First-principles data

compound  space group  case  experiment  method  result
Sn2PbSrO6  Imm2, #44  -  -  DFT (PBEsol)  unit-cell parameter a 5.732 angstrom; length of lattice vector b 8.050 angstrom; unit cell dimension c 5.795 angstrom; density 7.804 g/cm3; mean NN distance 2.153 angstrom
ilmenite-type ZnTiO3  R-3  +2.4% biaxial strain in the (0001) plane  unstrained ZnTiO3 (R-3): band gap 3.1 eV  hybrid DFT (HSE06)  calculated energy gap 4.69 eV